DFT results

[transition-state theory on rev-vdW-DF2//r2SCAN+rVV10] OH-functionalized Si(100)-(2×1) with one OH/H pair on each dimer, identically oriented throughout the row, reaction O-H* + AlMe3 → O-AlMe2* + CH4 (first ligand exchange), 1.18 nm² cell (remark: r2SCAN+rVV10 missed its lab check on barriers): log10 of the rate constant of crossing the barrier in s⁻¹ (from the adsorbed state, 100 °C) = 7.0, log10 of the rate constant of crossing the barrier in s⁻¹ (from the adsorbed state, 200 °C) = 8.6, log10 of the rate constant of crossing the barrier in s⁻¹ (from the adsorbed state, 300 °C) = 9.6, log10 of the rate constant of crossing the barrier in s⁻¹ (from the adsorbed state, 400 °C) = 10.3
[transition-state theory on ωB97M-V//r2SCAN+rVV10] α-cristobalite SiO2(101) with single silanols (one OH per surface Si) at 4.9 per nm², reaction O-Hf(OEt)3* → O-HfH(OEt)2* + MeCH=O (β-hydride elimination; following O-H* + Hf(OEt)4 → O-Hf(OEt)3* + EtOH; the grafted Hf is bonded to one O and one OH of the surface), 1.63 nm² cell (remark: not checked against measurements; the products lie above the transition state; the saddle may be that of another motion): log10 of the rate constant of crossing the barrier in s⁻¹ (100 °C) = -12.5, log10 of the rate constant of crossing the barrier in s⁻¹ (200 °C) = -7.2, log10 of the rate constant of crossing the barrier in s⁻¹ (300 °C) = -3.7, log10 of the rate constant of crossing the barrier in s⁻¹ (400 °C) = -1.3
[transition-state theory on HSE06-D3(BJ)//r2SCAN+rVV10] bare Si(001)-2×1 slab with Ge substituted for all Si in the three topmost layers, reaction PH3(g) → PH2* + H* (dissociative adsorption) at the two atoms of one dimer (bare Ge and bare Ge), 2.36 nm² cell (remark: r2SCAN+rVV10 missed its lab check on barriers): log10 of the rate constant of crossing the barrier in s⁻¹ (from the adsorbed state, 800 °C) = 7.7, log10 of the rate constant of crossing the barrier in s⁻¹ (from the adsorbed state, 1000 °C) = 8.4